First-principles data

O9 Se1 W2 (P4/mmm, No. 123), at 3 GPa
functional: PW91
computed energy gap: 0.00 eV

Cd3 K2 Te4 (P-43m, No. 215), at 1 GPa
functional: PBEsol+D3(BJ)
computed energy gap: 1.05 eV
experimental value: Cd3 K2 Te4 (phase not stated) at ambient pressure: band gap = 2.26 eV

Al1 B1 Ga1 N3 (P3m1, No. 156), at 6 GPa
functional: HSE06@PBE
computed energy gap: 4.79 eV

Al1 As2 B1 (P3m1, No. 156)
functional: GW (G0W0 from PBE)
remark: doubtful: the step to a band edge, which was taken from another method's bands, may not hold here
computed energy gap: 0.93 eV

Ge3 N4 (I-43d, No. 220)
functional: r2SCAN
computed energy gap: 1.99 eV

Cd3Ge (Fm-3m)
functional: RPBE
computed energy gap: 0.00 eV

C5 Si4 Zr1 (R3m, No. 160), on the lattice of GeSi4C5
functional: PBE
computed energy gap: 0.70 eV

B2 C6 Cs1 (Amm2, No. 38)
functional: LDA
computed energy gap: 0.00 eV